ordered In0.4Ga0.6Sb (R3m) by OFR2 -> DOS within ~0.2 eV of EF 0.033 states/eV per atom
NbRuSi (P-6m2), lattice fixed to that of NbRuGe by rev-vdW-DF2 -> DOS within ~0.2 eV of EF 0.581 states/eV per atom, mean Fermi velocity ⟨vF⟩ 5.034 10⁵ m/s
LaZrZnCd (I4/mmm) by HSE06 -> DOS within ~0.2 eV of EF 0.684 states/eV per atom
Cu2Al (Fm-3m), lattice fixed to that of Au2Al by HISS -> DOS within ~0.2 eV of EF 0.385 states/eV per atom, mean Fermi velocity ⟨vF⟩ 12.09 10⁵ m/s
AgZrZnSn (Pmmm), lattice fixed to that of MgZrZnSn by r2SCAN -> DOS within ~0.2 eV of EF 0.339 states/eV per atom, mean Fermi velocity ⟨vF⟩ 6.582 10⁵ m/s, free-carrier plasma energy averaged over all directions 4.719 eV, ⟨ρλ⟩ (orientational average) 16.26 10⁻¹⁶ Ω m²
Ba2Cd3Ag (R-3m), lattice fixed to that of Ba2Mg3Ag by N12 -> DOS within ~0.2 eV of EF 0.873 states/eV per atom
ScAgPdIn (F-43m) by HSE06 -> DOS within ~0.2 eV of EF 0.432 states/eV per atom, mean Fermi velocity ⟨vF⟩ 6.380 10⁵ m/s, polycrystalline shear modulus in the Voigt-Reuss-Hill approximation 36.18 GPa, Young's modulus E in the Hill approximation 97.66 GPa, c11 176.0 GPa, c12 50.59 GPa
MnInNO (Pmc21), lattice fixed to that of MgInNO by TASK -> DOS within ~0.2 eV of EF 0.068 states/eV per atom, spin polarization P close to the Fermi level 80.35 %, maximum local spin moment 4.482 μ_B
face-centered cubic Pd, [110] axis strained uniaxially by +3.6% by rSCAN -> DOS within ~0.2 eV of EF 2.081 states/eV per atom, mean Fermi velocity ⟨vF⟩ 3.019 10⁵ m/s, free-carrier plasma energy averaged over all directions 7.407 eV, ⟨ρλ⟩ (orientational average) 4.311 10⁻¹⁶ Ω m², energy difference ΔE with respect to the unstrained lattice 5.232 meV/atom, applied uniaxial stress (σ > 0 for tension) 2.636 GPa [lab value: unstrained Pd (Fm-3m): plasma energy = 5.67 eV (from infrared Drude fit, optical)]
Ta3NbC2 (Pm) by SCAN -> DOS within ~0.2 eV of EF 0.244 states/eV per atom
Sc2TiGa (P4/mmm), lattice fixed to that of Sc2HfGa by optB86b-vdW -> DOS within ~0.2 eV of EF 1.040 states/eV per atom, mean Fermi velocity ⟨vF⟩ 2.653 10⁵ m/s
Au2GaSb (R3m) by r2SCAN-L -> DOS within ~0.2 eV of EF 0.361 states/eV per atom, mean Fermi velocity ⟨vF⟩ 9.749 10⁵ m/s
Ti4Pt3Cu (Pmmm) by r2SCAN -> DOS within ~0.2 eV of EF 1.051 states/eV per atom
ordered Ta0.5Nb0.5Mo (C2/m) by optB88-vdW -> DOS within ~0.2 eV of EF 0.692 states/eV per atom, mean Fermi velocity ⟨vF⟩ 6.590 10⁵ m/s
WRuNi2 (I-4m2) by HSE12s -> DOS within ~0.2 eV of EF 0.481 states/eV per atom, mean Fermi velocity ⟨vF⟩ 4.976 10⁵ m/s
Y4AgZn (P4/mmm) by HSE12s+SOC -> DOS within ~0.2 eV of EF 0.847 states/eV per atom